Computed values

Mg2Zn3S4Te [R3m] was studied in r2SCAN+rVV10 (remark: doubtful: it includes the strain energy of another functional's geometry), where its heat of formation equals -1.07 eV per atom.
Within PBEsol, InAuY [P-62m, #189] is found to have a heat of formation of -0.82 eV per atom.
Within TM, a (110) film of TiNbO4 (about 7 Å thick ({100} on the underlying tetragonal axes), with Se for the outermost O) is found to have a workfunction of 5.20 eV.
V substituting for Nb in BaNbO3 [P63/mmc] (1 in 8) was studied in PBEsol (remark: doubtful), where its substitution energy E_sub equals -0.04 eV.